Computed values

r2SCAN+U+rVV10 run on Rb3CdCr2Cl9 (space group P-3m1) finished: minimum Cr–Cl interatomic distance = 2.47 Å, minimum Cd–Cl interatomic distance = 2.59 Å, minimum Rb–Cl interatomic distance = 3.53 Å
r2SCAN+rVV10 run on La6Ir2SeS3 (space group C2/m) finished: minimum La–Ir interatomic distance = 2.84 Å, minimum La–S interatomic distance = 2.94 Å, minimum La–Se interatomic distance = 3.05 Å
r²SCAN run on YGa2Al (space group Cmcm) finished: shortest Ga–Ga distance = 2.54 Å, minimum Ga–Al interatomic distance = 2.67 Å, minimum Y–Ga interatomic distance = 2.99 Å
r²SCAN run on orthorhombic Sr2Au3Zn (space group Fmmm) finished: minimum Au–Zn interatomic distance = 2.56 Å, minimum Sr–Au interatomic distance = 3.31 Å
r²SCAN run on monoclinic Li4PdCrO6 (space group C2) finished: minimum Cr–O interatomic distance = 1.89 Å, minimum Pd–O interatomic distance = 1.99 Å, minimum Li–O interatomic distance = 2.04 Å
r2SCAN+rVV10 run on triclinic C18H13ClN2O2 (space group P-1) finished: minimum H–O interatomic distance = 0.97 Å, minimum H–N interatomic distance = 1.05 Å, minimum C–H interatomic distance = 1.08 Å, minimum C–O interatomic distance = 1.21 Å, minimum C–N interatomic distance = 1.33 Å, shortest C–C distance = 1.38 Å
r²SCAN run on tetragonal ScMg2Co (space group P4mm) finished: minimum Sc–Co interatomic distance = 2.65 Å, minimum Mg–Co interatomic distance = 2.72 Å, shortest Mg–Mg distance = 3.16 Å
r²SCAN run on hexagonal MgIr3B (space group P-62m) finished: minimum Ir–B interatomic distance = 2.15 Å, shortest Mg–Mg distance = 2.83 Å
r²SCAN run on Li3PdIn2O6 (space group C2/m) finished: minimum Pd–O interatomic distance = 2.03 Å, minimum In–O interatomic distance = 2.15 Å, minimum Li–O interatomic distance = 2.16 Å
r²SCAN run on trigonal Ni2Cu7 (space group P-31m) finished: shortest Cu–Cu distance = 2.50 Å, minimum Ni–Cu interatomic distance = 2.50 Å
r2SCAN+rVV10 run on tetragonal ordered Cs0.5Rb0.5TlCl4 (space group I-4) finished: minimum Tl–Cl interatomic distance = 2.46 Å, minimum Rb–Cl interatomic distance = 3.33 Å, minimum Cs–Cl interatomic distance = 3.42 Å
r²SCAN run on tetragonal Ca4PtAg3 (space group P4/mmm) finished: minimum Ca–Pt interatomic distance = 3.03 Å, minimum Ca–Ag interatomic distance = 3.17 Å